Tl$_{4}$HoTm$_{3}$S$_{8}$ (space group R$\bar{3}$m, rhombohedral) was studied in r²SCAN+rVV10, where its effective mass of electrons in the (001) plane equals 1.0 m0 and its electron effective mass along c equals 0.64 m0.
NaTlCuBr$_{3}$ (space group P2$_{1}$/m, monoclinic) was studied in r²SCAN+rVV10, where its electron effective mass along b equals 0.42 m0, its electron m* at 3° relative to the a–b plane normal equals 0.45 m0 and its electron effective mass in a direction tilted 3 degrees from the a axis equals 1.7 m0.